First-principles data

According to DFT (r2SCAN), a (111) slab of L21 GaFeCo2 (outermost layer half a layer of Co, subsurface Ga) has a work function Φ of 4.33 eV.